Calculated properties

According to B3LYP-D4/C-PCM, the second intermediate in the aqueous oxidation of the Si-Si bond of SiH2(NH2)-SiH3 (a cluster model of silicon-rich nitride) by H2O2 (3 further explicit waters, etchant at 1 mol/L, multistep oxidation; at this point: adduct) has a Si-Si bond distance (bond to the leaving group) of 2.355 angstrom, a new Si–O bond length of 1.796 angstrom and an angle θ between the newly formed bond and the bond to the leaving group (LG) of 98 degrees.

At the B3LYP-D4/C-PCM level, the second transition state in the aqueous oxidation of the Si-Si bond of Si(OH)3-SiH2PH2 (a cluster model of phosphorus-doped silicon) by peracetic acid (3 further explicit waters, etchant at 1 mol/L, multistep oxidation; at this point: H transfer) shows a Si-Si bond distance (bond to the leaving group) of 2.370 angstrom and a magnitude of the imaginary wavenumber of 578 1/cm.

According to B3LYP-D4/C-PCM, the third TS in breaking the Si-Si bond of the silicon model cluster SiF3-SiH2SiH3 with OH⁻ ions in water (3 further explicit waters, etchant at 1 mol/L, associative path; at this point: Si-Si breaks) has a Si-Si bond distance (bond to the leaving group) of 3.272 angstrom and a magnitude of the imaginary wavenumber of 121 1/cm.

At the B3LYP-D4/C-PCM level, the first transition state in the aqueous cleavage of the Si-Si bond of Si(NH2)3-SiH3 (a cluster model of silicon-rich nitride) by F⁻ (3 further explicit waters, etchant at 1 mol/L, associative path; at this point: Si-F forms) shows a Si-Si bond distance (bond to the leaving group) of 2.337 angstrom, a magnitude of the imaginary wavenumber of 101 1/cm, an interatomic distance r(Si-F) for the developing bond of 2.357 angstrom and an angle of the bond being formed to the leaving-group bond of 72 degrees.

According to B3LYP-D4/C-PCM, the first transition state in the aqueous oxidation of the Si-Si bond of Si(OH)3-Si(OH)3 (a cluster model of silicon) by H2O2 (3 further explicit waters, etchant at 1 mol/L, multistep oxidation; at this point: Si-O forms and H transfer) has a Si-Si bond distance (bond to the leaving group) of 2.345 angstrom, a magnitude of the imaginary wavenumber of 212 1/cm, an interatomic distance r(Si-O) for the developing bond of 2.047 angstrom and an angle of the bond being formed to the leaving-group bond of 87 degrees.

At the B3LYP-D4/C-PCM level, the first intermediate in the aqueous cleavage of the Si-Si bond of Si(OH)3-SiH2PH2 (a cluster model of phosphorus-doped silicon) by HF2⁻ (3 further explicit waters, etchant at 1 mol/L, associative path; at this point: adduct) shows a Si-Si bond distance (bond to the leaving group) of 2.356 angstrom, a new Si–F bond length of 1.786 angstrom and an angle θ between the newly formed bond and the bond to the leaving group (LG) of 86 degrees.

At the B3LYP-D4/C-PCM level, the second transition state in the aqueous cleavage of the Si-Si bond of Si(OH)3-Si(GeH3)3 (a cluster model of SiGe) by HF (3 further explicit waters, etchant at 1 mol/L, associative path; at this point: Si-Si breaks) shows a Si-Si bond distance (bond to the leaving group) of 3.151 angstrom and a magnitude of the imaginary wavenumber of 44 1/cm.

At the B3LYP-D4/C-PCM level, the third transition state in the aqueous oxidation of the Si-Si bond of Si(OH)F-Si on an edge of a ten-atom cage cut from silicon and capped with H, as on a (100) face (a cluster model of silicon) by peracetic acid with HF (3 further explicit waters, etchant at 1 mol/L, its parts already together, multistep oxidation; at this point: Si-O forms, Si-Si breaks, O-O breaks and 4 H transfers) shows a Si-Si bond distance (bond to the leaving group) of 2.453 angstrom and a magnitude of the imaginary wavenumber of 449 1/cm.